DFT results

Task: estimate the PBEsol on rescaled r2SCAN geometries result for a free-standing 1.78 nm thick (10-10) film of Ti in P6₃/mmc, #194 (14 atomic layers, both faces Ti-terminated and cut 0.85 Å above the next layer, 300 K, current along [1-210]) (remark: not checked against measurements; functionals differ widely on its moments).
Answer: width-normalised Sharvin conductance GSh/W 15.4 G₀/nm, area-specific ballistic conductance G_bal/A 0.680 ×10¹⁵ S/m², conductance per unit cross section relative to bulk in the ballistic limit 1.04, conductivity normalised by its bulk value at the same constant τ 0.814 and G↑/(G↑ + G↓) in the ballistic limit (↑ = majority spin) 56 %

Q: What does B2GP-PLYP-D3(BJ)//ωB97X-D3(BJ) give for the gas-phase dissociative electron attachment e⁻ + NbCl5(SMe2) → NbCl5⁻ + Me2S (remark: not checked against measurements)?
A: The 0 K thermochemical threshold energy is -2.08 eV.